ZnSiAs2 (I212121) was studied in r2SCAN+rVV10, where its theoretical E_gap equals 1.23 eV. As measured, ZnSiAs2 (chalcopyrite, I-42d) has a band gap of 1.7 eV (300 K, direct).

Within DFT-r2SCAN, Be4Te3Se (P-43m) (temperature: 300) is found to have a phonon thermal conductivity κph in the direction where it is highest, from the Boltzmann equation with r2SCAN at 300 K of 40.32 W/(m·K), an isotopically pure average lattice thermal conductivity at 300 K (r2SCAN, BTE) of 53.69 W/(m·K), a four-phonon contribution to the total scattering rate of heat-carrying phonons at 300 K (BTE, r2SCAN) of 5.7 %, a mean free path above which phonons carry half of the heat at 300 K (Boltzmann transport, r²SCAN) of 148.3 nm, a r2SCAN phonon thermal conductivity in the a direction at 300 K from Boltzmann transport theory of 40.32 W/(m·K) and a lattice thermal conductivity along the b axis at 300 K (BTE, r2SCAN) of 40.32 W/(m·K).

Within DFT-r2SCAN, AuMgSb (P63mc) is found to have a volume of 22.7 Å3/atom.

Within DFT-r2SCAN, a (110)-oriented Pt2LaSr7 surface (C2/m) is found to have a surface energy per unit area of 0.34 J/m^2.

Within DFT-r2SCAN, VTaCuO6 (P21/c) is found to have a G-modulus of 65 GPa and an elastic modulus of 167 GPa.

a (211)-oriented NiMg surface (Pm-3m) was studied in DFT-r2SCAN, where its work function equals 3.80 eV.

Within B3LYP, Ti3SnO8 (Pm) is found to have a theoretical E_gap of 4.35 eV.

Within DFT-r2SCAN, Pt4Co5 (I4/mmm) is found to have an E_f of -0.11 eV per atom.

Within DFT-HSE06, GeSi4C5 (I-4) is found to have a theoretical Eg (direct) of 2.92 eV and a bandgap calculated with spin–orbit coupling (SOC) of 2.31 eV.

a (321)-oriented Nb5GeSb2 surface (I4/mcm) was studied in r2SCAN+rVV10, where its work function equals 4.57 eV.

Within DFT-r2SCAN, TaTi2MgLiC2O3 (P3m1) is found to have a volume of 10.2 Å3/atom.

LiPd2Be15 (P3m1) was studied in DFT-r2SCAN, where its K0 equals 130 GPa.

SnCdHgS4 (I-4) was studied in DFT-HSE06, where its theoretical E_gap equals 2.01 eV.

Within DFT-r2SCAN, Sn4Si25 (I-4) (no spin) is found to have a mass density of 3.12 g cm⁻³, a cohesive energy of 4.36 eV per atom and a DOS at EF of 0.052 per eV per atom.

The (102) surface of Co4Si3O12 (I-42d) (no spin) was studied in DFT-r2SCAN, where its surface energy per unit area equals 1.75 J/m^2.

Sc2Ti (P6/mmm) was studied in optB86b-vdW, where its volume equals 20.7 Å3/atom.